Within r²SCAN+rVV10, CuYBaTe3 (space group Cmcm) is found to have an electron effective mass for density of states calculations of 0.58 mₑ, an electron effective density of states (Nc) at 300 K of 1.1e+19 per cm³, an energy separation to the next conduction band of 0.39 eV, an effective mass of holes of 0.47 mₑ, a m*_DOS,h of 0.53 mₑ and a valence-band effective DOS at 300 K of 9.7e+18 per cm³.
Within r²SCAN+rVV10, CsRbBe2Br6 (space group C2/c) is found to have an electron effective mass for density of states calculations of 0.43 mₑ, an electron effective density of states (Nc) at 300 K of 7e+18 per cm³, an energy separation to the next conduction band of 0.35 eV, an effective mass of holes of 4.1 mₑ, a m*_DOS,h of 6.3 mₑ and a valence-band effective DOS at 300 K of 3.9e+20 per cm³.